First-principles data

## RuSb (space group Pnma, no. 62)
RPBE + Boltzmann transport results
remark: the same calculation in r2SCAN missed its lab check; the mean free path is too short for Boltzmann transport to be reliable
electron mean free path at 295 K, as ρλ over the phonon-limited resistivity (along a): 1.34 nm
electron mean free path at 295 K, as ρλ over the phonon-limited resistivity (along b): 2.23 nm
electron mean free path at 295 K, as ρλ over the phonon-limited resistivity (along c): 1.67 nm
current-weighted electron mean free path at 295 K (along a): 1.66 nm
current-weighted electron mean free path at 295 K (along b): 2.65 nm
current-weighted electron mean free path at 295 K (along c): 1.96 nm

## amorphous In-Ga-Zn oxide (In:Ga:Zn = 1:3:6), Zn atom (bonded to 4 O; 3.67 Å from the defect) at interstitial H (charge -1; as a hydroxyl; nearest metals Zn at 2.4 Å, Ga at 2.4 Å, Zn at 2.6 Å, Ga at 2.9 Å and Zn at 3.2 Å)
HSE06 on r2SCAN geometries results
remark: such values missed their lab check; a learned potential made the glass; it may ionize in a larger cell; metals trap two of the electrons, and in HSE06 such forms are almost never as stable as charge +1
quadrupole coupling C_Q of ⁶⁷Zn: 35.0 MHz

## methylated amorphous SiO₂ with 2.8 × 10¹⁴ Si-CH₃/cm² and 1.4 × 10¹⁴ OH/cm² (SiOCH model), reaction [C2H3O2]* + MoO2Cl2 → Cl* + [C2H3O2]MoO2Cl at a full inhibitor layer of acetic acid (bound by AcOH + OH* → C2H3O2* + H2O; 0.7 per nm²), surface cell area 1.45 nm², p = 10 Pa
transition-state theory on ωB97M-V//r2SCAN+rVV10 results
remark: not checked against measurements; an unconfirmed saddle; one patch of a glass that a learned potential made; the slab may have a lower form; with estimated vibrations
log10 of the rate constant of the reaction from the adsorbed state in s⁻¹ (400 °C): 2.5

## m-HfO₂, O self-interstitial next to a Si substitutional on Hf, charge +1, spin 1/2, about C1 symmetry, nucleus: O with 1 O at 1.32 Å, 1 Si at 1.83 Å and 1 Hf at 2.68 Å, part of the defect and with the most spin
PBEsol on HSE06 geometries results
remark: the sign means little, as η is near 1
quadrupole coupling eQVzz/h of ¹⁷O: 10.6 MHz

## C_N defect in an MIM stack of orthorhombic Hf₀.₅Zr₀.₅O₂ between TiN(111) electrodes with an excess of 5.6 O/nm², located in the electrode at a distance of 1.1 Å from interface #1, CN = 6 (Ti), areal concentration 6.3×10¹³ cm⁻²
HSE06 results
remark: one site in one model; run without spin; not checked against measurements
formation energy at the electrode's Fermi level (against graphite and N2 molecules): 1.28 eV

## aqueous cleavage of the Si-C bond of Si(OH)3-CH2SiH3 (a cluster model of SiC or SiCO) by water (helped by ethylenediamine), associative alternative to the lowest reaction path identified, at 1 M etchant with 3 more explicit waters
ωB97M-V/SMD//B3LYP-D4 results
remark: this method missed its lab check
Gibbs energy barrier at 25 °C (largest rise from the reactants or any minimum reached first): 135.1 kJ/mol

## InGaZnO₄ (space group P2/m, no. 10), O vacancy next to a Sn substitutional on Ga, cation-ordered structure, O site coordinated by 2 Ga + 2 Zn, average distance 1.99 Å, total magnetic moment 0 μB for q = +3 and 1 μB for q = +2, metastable configuration for q = +3
HISS results
remark: one charge is never the lowest (negative U); the pair isn't bound at some charges; such values missed their lab check
vertical emission energy if radiative (electron capture at charge +3): 0.80 eV
vertical photoionization energy (electron release from charge +2): 3.92 eV
vertical emission energy if radiative (hole capture at charge +2): 0.13 eV
vertical photoionization energy (hole release from charge +3): 3.25 eV

## gas-phase dissociative ionization e⁻ + TeMe(NCO) → Te(NCO) + CH3⁺ + 2 e⁻
r2SCAN-D4//ωB97X-D3(BJ) results
remark: not checked against measurements
thermochemical threshold energy at 0 K: 12.20 eV

## short-circuited Ag(001)/BaTiO₃(001)/Ag(001) capacitor with a tetragonal P4mm film, 16 cation planes thick, ending in TiO2 below and BaO above, fcc Ag strained to fit the film, abrupt single-domain model
r2SCAN+rVV10 results
remark: not checked against measurements
lower principal strain of the electrode to fit the film (positive if tensile): -2.9 %
higher principal strain of the electrode to fit the film (positive if tensile): -2.9 %

## a shorted capacitor of tetragonal (P4mm) BaTiO3 (001) between RuO2-ended SrRuO3(001) electrodes, 17 cation planes thick, ending in BaO, cubic perovskite SrRuO3 strained to fit the film, abrupt single-domain model, with Pb in place of all the outermost cations at its top interface, polarized away from the top interface, planes counted from the interface that the polarization points away from
r2SCAN+rVV10 results
remark: not checked against measurements
density of states at the Fermi level in cation plane 13: 2.1e-05 per eV per cation
density of states at the Fermi level in cation plane 14: 0.0034 per eV per cation
density of states at the Fermi level in cation plane 15: 0.00085 per eV per cation
density of states at the Fermi level in cation plane 16: 0.052 per eV per cation
density of states at the Fermi level in cation plane 17: 0.025 per eV per cation

## CdI2-type VI₂
optB88-vdW//rev-vdW-DF2 results
remark: not checked against measurements; open d shells are described poorly without a U
harmonic enthalpy of formation at 298 K (from solid V and I2 gas at 1 bar): -0.813 eV/atom

## one Sr atom on free-standing graphene with a divacancy whose 4 rim atoms are replaced by N
RPBE on r2SCAN+rVV10 geometries results
remark: not checked against measurements; leaving the opening costs more
barrier to pass through the sheet from where it lands: 3.50 eV